Within optB88-vdW, Cd substituting for In in InGaF6 in R-3 (1 in 4) is found to have a net spin magnetic moment per cell of 1 Bohr magnetons and a maximum local spin moment of 0.115 Bohr magnetons.

Within TASK, a neutral vacancy on the Zn sublattice in BeZnSe2 in #115 (calculated in a cell of 32 atoms) (remark: doubtful: the moment doesn't fit the electron count, so bands are partly filled on this k-mesh) is found to have a net spin magnetic moment per cell of 1.619 Bohr magnetons and a maximum local spin moment of 0.210 Bohr magnetons.

Within N12, Ge substituting for Al in CuZn2AlS4 in #121 (1 of 5 replaced) is found to have a net spin magnetic moment per cell of 0.926 Bohr magnetons and a maximum local spin moment of 0.148 Bohr magnetons.

Within optB86b-vdW, a neutral vacancy on the Se sublattice (site 3 of 5) in ordered Sn0.75Ge0.25S0.75Se1.25 in #156 (calculated in a cell of 48 atoms) is found to have a net spin magnetic moment per cell of 0.008 Bohr magnetons and a maximum local spin moment of 0.001 Bohr magnetons.

Sc substituting for Pb in alpha-PbO2 in #60 (1 of 8 replaced) was studied in TASK, where its net spin magnetic moment per cell equals 1 Bohr magnetons and its maximum local spin moment equals 0.467 Bohr magnetons.

Within AM05, Pb substituting for Tl in Na2AgTlCl6 in #146 (1 of 4 replaced) (remark: doubtful) is found to have a net spin magnetic moment per cell of 0.001 Bohr magnetons and a maximum local spin moment of 0.000 Bohr magnetons.

Re substituting for In in hexagonal InGaO3 in #194 (1 of 8 replaced) was studied in GGA-PBEsol (remark: doubtful: the moment doesn't fit the electron count, so bands are partly filled on this k-mesh), where its net spin magnetic moment per cell equals 2.769 Bohr magnetons and its maximum local spin moment equals 1.565 Bohr magnetons.

Within r²SCAN, Hg substituting for In in CrVO4-type InPO4 in #63 (1 of 8 replaced) is found to have a net spin magnetic moment per cell of 1 Bohr magnetons and a maximum local spin moment of 0.193 Bohr magnetons.

A neutral Mg interstitial in MgCd2SnO4 in Amm2 (32-atom cell) was studied in LDA (remark: doubtful), where its net spin magnetic moment per cell equals 0.214 Bohr magnetons and its maximum local spin moment equals 0.086 Bohr magnetons.

Within HSE06+D3(BJ), Bi substituting for Se (site 3 of 5) in ordered HfSnS1.5Se2.5 in #156 (1 of 15 replaced) (remark: doubtful) is found to have a net spin magnetic moment per cell of 0.000 Bohr magnetons and a maximum local spin moment of 0.000 Bohr magnetons.

Within mTASK, a neutral vacancy on the P sublattice (next to 2 Ga and 2 In) in ordered In0.25Ga0.75P0.5As0.5 in #25 (calculated in a cell of 32 atoms) is found to have a net spin magnetic moment per cell of 1 Bohr magnetons and a maximum local spin moment of 0.111 Bohr magnetons.

H substituting for O (2-fold site) in ordered Ba1.5Ca0.5GeO4 in #164 (1 of 16 replaced) was studied in GGA-PBEsol, where its net spin magnetic moment per cell equals 1 Bohr magnetons and its maximum local spin moment equals 0.218 Bohr magnetons.